DFT results

Task: estimate the r2SCAN-D4/SMD//B3LYP-D4 with 12 explicit outer waters result for the displacement of 3 H2O from [Mn(H2O)6]²⁺(aq) by C4H4O6²⁻(aq) to form [Mn(C4H4O6)(H2O)3](aq) (ligand, in any protonation state: L-tartrate) (remark: the same calculation in ωB97M-V/SMD missed its lab check; the method's mean absolute error on like measurements is 1.9 log units).
Answer: log10 of the stability constant at 25 °C 3.5

Task: estimate the PBE0-D3(BJ)/SMD//B3LYP-D4 result for the aqueous reaction of the HF2⁻ ion with Ti(OH)3-NHTi(OH)3 (a model cluster for the oxidised surface of titanium nitride) that breaks the Ti–N bond (3 additional explicit water molecules, 1 M etchant, pathway in which the metal first binds the incoming group) (remark: this method missed its lab check; the change with temperature is unreliable; the metal has fewer neighbors than in many solids, so may react far more easily than its film; the metal may hold too few waters; ωB97M-V's barriers on metals are below measured ones; forms with a further bridge, which can be much lower, were left out).
Answer: log10 k (Eyring, per bond, k in s⁻¹, 80 °C, 1 M etchant) 8.2

Task: estimate the optB88-vdW//r2SCAN+rVV10 result for the reaction [C6H13S]* + Ru(EtCp)2 → EtCp* + [C6H13S]Ru(EtCp) (Ru(EtCp)2 = bis(ethylcyclopentadienyl)ruthenium) at a full inhibitor layer of hexanethiol (bound by HexSH → C6H13S* + ½ H2; 6.1 per nm²), less one molecule per cell, on bare Cu(111) (1.48 nm² cell) (remark: not checked against measurements; a lower path may exist; an inhibitor lifts off the surface, over an unknown barrier; from a constrained structure, not a true saddle).
Answer: apparent barrier (transition state vs. separated reactants) 5.54 eV and activation barrier from the adsorbed state 6.40 eV

Task: estimate the r2SCAN+rVV10 result for atomic O adsorbed on β-Si3N4(0001) with 6.0 Cl and 6.0 NH per nm² (coverage 0.67 per nm²) (remark: not checked against measurements; at best metastable, as a reacted form is lower in r2SCAN+rVV10; a bond of the surface opens).
Answer: Ead (negative values indicate attraction to the surface) -2.22 eV and adsorption energy with respect to 1/2 O2(g) 0.62 eV

Q: What does ωB97M-V//ωB97X-D3(BJ) give for loss of Cl⁺ from gas-phase B(SiH3)Cl2⁺ leaving neutral B(SiH3)Cl (remark: not checked against measurements)?
A: The energy change on dissociation at 0 K is 8.41 eV.

Q: What does BEEF-vdW on rescaled rev-vdW-DF2 geometries give for a layer of atomic F on the Si-terminated C54-TiSi2(111) surface (axes a < b < c, 4.4 F atoms/nm²) (remark: the same calculation in rev-vdW-DF2 missed its lab check on pure metals; the clean surface is partly reconstructed; metastable, as a structure with another adatom moved lies lower)?
A: The mean adsorption energy per F atom (F taken from gaseous HF minus ½ H2, negative if exothermic) is -1.11 eV.

Q: What does scalar-relativistic ωB97M-V give for an isolated neutral K–Y atom pair (head-on impact, CM-frame energies, lowest electronic state obtained) (remark: not checked against measurements)?
A: The minimum interatomic separation R_min in a collision at 1000 eV is 0.554 Å and the minimum interatomic separation R_min in a collision at 3000 eV is 0.3794 Å.

Task: estimate the r2SCAN+rVV10 result for free-standing InSe monolayer with an In adatom (remark: depends on the cell's size; not checked against measurements).
Answer: binding energy of the free neutral atom to the sheet (positive if bound) 1.33 eV

Task: estimate the PBE0-D3(BJ)//ωB97X-D3(BJ) result for gas-phase dissociative attachment (e + RuH2(CO)3 → CO + RuH2(CO)2⁻) (remark: not checked against measurements).
Answer: Eth (thermochemical, 0 K) 0.20 eV

Q: What does r2SCAN give for Re_Ga in monoclinic IGZO in P2/m (Ga/Zn row ordering, q = +4) (remark: such values missed their lab check, which had only other elements)?
A: The Ga 2p binding energy shift relative to defect-free bulk in the initial-state approximation (single atom 3.3 Å from the defect centre) is 1.64 eV, the initial-state Zn 2p core-level binding-energy shift relative to the perfect crystal, averaged over 2 atoms 3.4 Å from the defect center is 1.77 eV, the initial-state Ga 2p core-level binding-energy shift relative to the perfect crystal, averaged over 2 atoms 3.5 Å from the defect center is 1.60 eV, the average initial-state Zn 2p core-level shift (CLS, binding-energy scale) from pristine bulk for 2 atoms in the shell 3.5 Å from the defect center, lower in value of the shell's 2 environments is 1.58 eV, the mean Zn 2p BE shift vs. defect-free bulk in the initial-state approximation (2 atoms 3.5 Å from the defect centre, higher-valued of 2 groups at this distance) is 1.67 eV and the In 3d binding energy shift relative to defect-free bulk in the initial-state approximation (single atom 3.8 Å from the defect centre) is 1.32 eV.

Task: estimate the rev-vdW-DF2 result for the reaction Cu(hfac)2* → Cu(hfac)* + hfac* on Al-terminated θ-CuAl2(001) precovered with 2.7 CH3 per nm² (1.83 nm² cell, hfac: hexafluoroacetylacetonate) (remark: the saddle has no imaginary mode on a rigid slab; the surface itself rearranges).
Answer: r(Cu···O) of the scissile bond in the transition structure 2.86 Å, net adsorbate charge at the transition state from Bader analysis -5.11 e and ZPE difference between transition state and initial state -0.01 eV

Q: What does r2SCAN give for Au_Al in CuAu-ordered AlAs2Ga in P-4m2 (ordered phase of the alloy) (remark: the spin is unsure)?
A: The number of unpaired electrons (q = 0) is 2, the number of unpaired electrons (q = -1) is 1, the number of unpaired electrons (q = -2) is 0.0, the m_loc(Au), q = 0, PAW-sphere projection is 0.28 Bohr magnetons and the m_loc(Au), q = -1, PAW-sphere projection is 0.15 Bohr magnetons.

Task: estimate the scalar-relativistic r2SCAN result for a single gas-phase pair of neutral O atoms (lowest state found, E(AB) − E(A) − E(B)) (remark: not checked against measurements).
Answer: interaction energy ΔE_int at 0.8 Å 13.88 eV, interaction energy ΔE_int at 0.9 Å 2.530 eV, interaction energy ΔE_int at 1 Å -2.857 eV and interaction energy ΔE_int at 1.1 Å -5.076 eV

Q: What does rev-vdW-DF2 give for the Al(CH3)F2 adsorbate on the Al/Ir-terminated IrAl(110) facet?
A: The d(Al_ads–Ir_surf), shortest is 2.49 Å, the shortest Al(adsorbate)–Al(surface) bond length is 2.87 Å, the d(F_ads–Al_surf), shortest is 1.90 Å, the Al–C bond length in the adsorbate is 1.94 Å, the C–H bond length in the adsorbate is 1.10 Å and the Al–F bond length in the adsorbate is 1.83 Å.

Task: estimate the LAK ΔSCF on r2SCAN geometries result for an O atom (bonded to 3 Hf at 2.00 to 2.10 Å; 3.4 Å into the amorphous HfO2 from the electrode's outer plane) in a stack of amorphous HfO2 MIM capacitor with Pt(111) electrodes (remark: atoms' shifts narrowly missed their lab check; one small model of the interface; the stack has a lower, rebuilt form; the oxide's binding energies are probably too high).
Answer: XPS binding energy of O 1s with respect to the Fermi level, calibrated to a single experimental line 529.34 eV

Q: What does RPBE//rev-vdW-DF2 give for the reaction Ru(dmbd)* + O* → Ru* + CH3C(CH2)C(CH2)(CH3)O* on Ru(0001) (dmbd: 2,3-dimethylbutadiene) (remark: this method puts whole depositions too far uphill)?
A: The surface reaction energy ΔE, each adsorbate in its own cell is 1.79 eV.

Task: estimate the ωB97X-D3(BJ) result for the BCl3 + SiH2I2 → BCl2I + SiH2ClI TS (ligand exchange, gas phase) (reaction path with spin multiplicity 1).
Answer: d(B–Cl) of the breaking bond 1.97 Å, Mayer bond order for the B-Cl bond being cleaved 0.79, d(Si–I) of the breaking bond 2.75 Å, Mayer bond order for the Si-I bond being cleaved 0.64, incipient B–I bond distance 2.26 Å and B–I Mayer bond order (forming bond) 0.90

Task: estimate the r2SCAN result for an O atom (neighbours Ga at 1.90 Å (which has 5 O), Zn at 2.16 Å (4 O), In at 2.16 Å (5 O), Zn at 2.17 Å (5 O); 2.49 Å from the defect) at an O vacancy (charge +2; the missing O was bonded to 3 In and 1 Ga; nearest metals In at 2.3 Å, In at 2.3 Å, Ga at 2.5 Å, In at 2.6 Å and In at 3.4 Å) in amorphous indium gallium zinc oxide with an atomic ratio of In:Ga:Zn = 5:1:3 (remark: not checked against measurements; a learned potential made the glass; without the cell's charged background, about 0.2 eV higher per unit of positive charge; with the core hole its sign may differ).
Answer: O 1s BE shift (initial state only) vs. mean O BE of the defect-free film 0.34 eV and O 1s BE shift (initial state only, same atom, defective minus pristine) 0.43 eV

Task: estimate the HSE06 on r2SCAN geometries result for an O atom (bonded to 4 Zn; 3.51 Å from the defect) at interstitial H (charge -1; as H on metal; nearest metals Zn at 1.7 Å, Zn at 1.7 Å, Zn at 2.6 Å, Zn at 2.6 Å and Zn at 2.7 Å) in amorphous In-Zn oxide (In:Zn = 1:3) (remark: such values missed their lab check; a learned potential made the glass; usually not the lowest form at this charge).
Answer: ¹⁷O quadrupolar coupling constant C_Q -2.75 MHz

Q: What does r2SCAN ΔSCF on HSE06 geometries give for an O atom (bonded to 3 Al at 1.78 to 1.82 Å; 1.4 Å into the amorphous Al2O3 from the interface) in a stack of Al2O3 on InAs(001) with In termination (remark: atoms' shifts narrowly missed their lab check; one small model of the interface)?
A: The EB − ⟨EB⟩ for O 1s (average taken inside the amorphous Al2O3) is 0.13 eV.

Task: estimate the ωB97X-D3(BJ) result for gaseous Ge(O)H2⁺ (doublet, cation of: dihydridooxogermanium) (remark: the ion is at best metastable).
Answer: mode 1 harmonic frequency (6 modes sorted low to high) 483 cm-1, mode 2 harmonic frequency (6 modes sorted low to high) 660 cm-1, mode 3 harmonic frequency (6 modes sorted low to high) 786 cm-1, mode 4 harmonic frequency (6 modes sorted low to high) 810 cm-1, mode 5 harmonic frequency (6 modes sorted low to high) 2252 cm-1 and mode 6 harmonic frequency (6 modes sorted low to high) 2304 cm-1

Task: estimate the r2SCAN result for Si_O in trigonal yttrium oxyfluoride (remark: this charge state isn't settled).
Answer: m_loc(Si), q = +1, PAW-sphere projection 0.25 Bohr magnetons, m_loc(Si), q = -1, PAW-sphere projection 0.24 Bohr magnetons and m_loc(Si), q = -3, PAW-sphere projection -0.01 Bohr magnetons

Q: What does HSE06-D3(BJ)//r2SCAN+rVV10 give for the reaction H* + H* → H2(g) (recombinative desorption) at neighbouring atoms of two dimers in one row (Ge-H and Ge-H) on otherwise clean Ge(001)-2×1, with one Sb atom as the first atom's partner in its dimer (2.56 nm² cell) (remark: not checked against measurements)?
A: The ΔE to the non-interacting products (reaction energy) is 1.29 eV, the reaction energy with products still adsorbed is 1.20 eV and the energy required to desorb the gaseous product is 0.09 eV.

Task: estimate the a mean-field microkinetic model on RPBE//rev-vdW-DF2 (worse than guessing on published processes) result for thermal ALD of CoAl on Al/Co-terminated CoAl(110) from Co(EtCp)2, then Al(CH3CH(CH2)CH3)3 (doses: 10 Pa for 2 s then 100 Pa for 10 s, with 5 s purges) (remark: this model missed its lab check; the model has no sink for the precursor's carbon, so any that stays limits growth; no growth of CoAl; that may be false, as this functional puts deposition too far uphill).
Answer: net Al gain per ALD cycle at a substrate temperature of 100 °C 0.00 atoms/nm², net Co gain per ALD cycle at a substrate temperature of 100 °C 0.00 atoms/nm², net Al gain per ALD cycle at a substrate temperature of 200 °C 0.00 atoms/nm², net Co gain per ALD cycle at a substrate temperature of 200 °C 0.00 atoms/nm², net Al gain per ALD cycle at a substrate temperature of 300 °C 0.00 atoms/nm² and net Co gain per ALD cycle at a substrate temperature of 300 °C 0.00 atoms/nm²

Q: What does B2GP-PLYP-D3(BJ)//ωB97X-D3(BJ) give for the gas-phase dissociative electron attachment e⁻ + CH2FCH=CH2 → allyl + F⁻ (parent molecule: 3-fluoropropene, allyl: allyl radical) (remark: not checked against measurements)?
A: The Eth (thermochemical, 0 K) is 0.73 eV.

Task: estimate the DLPNO-CCSD(T)/CBS//B3LYP-D4 plus ωB97M-V/SMD solvation result for aqueous Si–F bond breaking by H2O with HF as promoter in SiH2(SiH3)–F (cluster model for Si following halogen-based etching) (microsolvated by 3 extra waters, 1 mol/L etchant, associative route) (remark: this method missed its lab check; the change with temperature is unreliable).
Answer: log10 k (Eyring, per bond, k in s⁻¹, 80 °C, 1 M etchant) 0.7

Task: estimate the DD-RSH-CAM result for interstitial Li in rutile TiO2 in P42/mnm (remark: a lower state may be missing; this method missed its lab check on levels).
Answer: zero-phonon line for hole capture in charge state 0 3.45 eV, lattice relaxation energy for hole capture by the 0 charge state 1.08 eV, average phonon energy ⟨ħω⟩ for hole trapping at a defect of charge 0 82 meV, lower-bound estimate of the Huang–Rhys parameter S for hole trapping in charge state 0 13.1, classical activation energy for non-radiative capture of a hole by the defect with charge 0 1.30 eV and peak emission energy Eem for hole capture at charge 0 (if radiative) 2.37 eV

Task: estimate the PBE0-D3(BJ)/SMD//B3LYP-D4 result for the H3PO4-facilitated splitting of the Si–N linkage of Si(NHSiH3)(NH2)2-NH2 (a molecular model of silicon nitride) by water in aqueous media (microsolvated by 3 extra waters, 1 mol/L etchant, associative route) (remark: this method missed its lab check).
Answer: ΔG(separated reactants → reactant complex) at 25 °C -23.4 kJ mol⁻¹, Gibbs energy of activation Δ‡G for TS1 measured from the isolated reactants (formation of the Si-O bond, 25 °C) 6.5 kJ mol⁻¹, ΔG for forming the first intermediate, an adduct, from the separate reactants at 25 °C -23.4 kJ mol⁻¹, Gibbs energy ΔG of the 2nd intermediate (addition complex) relative to the infinitely separated reactants at 25 °C -66.9 kJ mol⁻¹, ΔG(TS3, Si–N cleavage) vs. separated reactants at 25 °C -37.8 kJ mol⁻¹ and ΔGPC relative to isolated reactants (T = 25 °C) -81.0 kJ mol⁻¹

Q: What does RPBE//r2SCAN+rVV10 give for the etch step CH2F2(g) → CH2F (on 1 Hf and 1 O) + F (on 1 Hf) (CH2F2 breaking its C-F bond) on bare amorphous HfO2 (1.19 nm² cell) (remark: not checked against measurements; one patch of a glass that a learned potential made)?
A: The pre-reaction adsorption energy, negative for a bound state is -0.25 eV and the reaction energy from the separated reactants to the product is -2.00 eV.

Task: estimate the binary-encounter-Bethe (BEB) theory on Hartree-Fock orbitals with an ωB97M-V threshold result for gaseous CuCl2 (name: copper dichloride) (remark: not checked against measurements; Hartree-Fock's electronic state may differ from DFT's).
Answer: peak total electron-impact ionisation cross-section 9.09 Å² and position of the maximum in the electron ionisation cross-section 74 eV

Task: estimate the r2SCAN result for interstitial boron (B_i) diffusion in orthorhombic rhodium silicide in Pnma (at the energy maximum along the 3D migration pathway, 4 Rh and 3 Si around B, host Si pushed off regular sites) (remark: rough, from a coarse k-mesh).
Answer: relaxation volume 7.6 Å^3

Task: estimate the r2SCAN+rVV10 result for methanethiol adsorbed on TiN(100) (clean surface) (slab cell with a surface area of 1.16 nm²) (remark: not checked against measurements).
Answer: molecular adsorption energy (negative if bound) -0.80 eV